Calculated properties

r²SCAN+rVV10 predicts that the reaction N-H* + SiMe3(NMe2) → N-SiMe3* + HNMe2 (first ligand exchange) on β-Si₃N₄ (10-10) surface with NH₂ and NH densities of 4.5 and 4.5 nm⁻², respectively (periodic surface cell, 1.32 nm²) has a QTAIM (Bader) charge of the reacting H atom at the transition state of 0.46 e and a QTAIM (Bader) charge of the reacting Si atom at the transition state of 2.93 e.

r²SCAN+rVV10 gives the reaction O-H* + SiHMe(OEt)2 → O-SiHMe(OEt)* + EtOH (first ligand exchange) on amorphous SiO₂ with a surface OH concentration of 4.1 per nm² (periodic surface cell, 1.45 nm²) (remark: one patch of a glass that a learned potential made) a QTAIM (Bader) charge of the reacting H atom at the transition state of 0.64 e and a QTAIM (Bader) charge of the reacting Si atom at the transition state of 3.08 e.

r²SCAN+rVV10 predicts that the reaction OH* + CF3COOH → O2CCF3* + H2O (surface group's replacement) on hydroxylated monoclinic ZrO₂(-111) surface with a bridging OH density of 4.5 nm⁻² (periodic surface cell, 1.33 nm²) (remark: the saddle covers only a later part of the step) has a QTAIM (Bader) charge of the reacting H atom at the transition state of 0.63 e.

r²SCAN+rVV10 gives the reaction O-H* + AlMe2(OiPr) → O-AlMe2* + iPrOH (AlMe2(OiPr) = isopropoxodimethylaluminium) at a full inhibitor layer of (dimethylamino)trimethylsilane (bound by SiMe3(NMe2) + H* → SiC3H9* + C2H7N; 2.7 per nm²) on amorphous Al2O3 with 7.2 OH per nm² (1.11 nm² cell) (remark: one patch of a glass that a learned potential made; the slab has a lower form) a partial charge of the reacting H atom at the transition state from Bader analysis of 0.62 e and a partial charge of the reacting Al atom at the transition state from Bader analysis of 2.45 e.

r²SCAN+rVV10 predicts that the reaction NH2* + H* → NH3(g) (recombinative desorption) at two neighbouring top atoms (Ga-NH2 and Ga-H) on otherwise hydrogen-passivated GaN(0001) with an in-plane strain of −3.0% (3/4 ML H, 0.99 nm² supercell) (remark: the surface rearranged as it relaxed) has a QTAIM (Bader) charge of the reacting H atom at the transition state of 0.13 e and a QTAIM (Bader) charge of the reacting N atom at the transition state of -1.21 e.

r²SCAN+rVV10 predicts that the reaction CH3O3S* + H* → MeSO3H at a full inhibitor layer of methanesulfonic acid (bound by MeSO3H + OH* → CH3SO3* + H2O; 4.2 per nm²) on OH-terminated amorphous HfO₂ (6.7 OH nm⁻²) (simulation cell cross-section 1.19 nm²) (remark: one patch of a glass that a learned potential made) has a partial charge of the reacting H atom at the transition state from Bader analysis of 0.64 e.

r²SCAN+rVV10 predicts that the reaction [C5H6O2]H* + HfCp(OMe)3 → [C5H6O2]Hf(C5H5)(OMe)2* + MeOH (HfCp(OMe)3 = (cyclopentadienyl)trimethoxohafnium) at a full inhibitor layer of acetylacetone (enol) (bound by Hacac → C5H7O2* + ½ H2; 2.5 per nm²) on bare Ru(0001) (1.57 nm² cell) has a partial charge of the reacting H atom at the transition state from Bader analysis of 0.65 e and a partial charge of the reacting Hf atom at the transition state from Bader analysis of 2.56 e.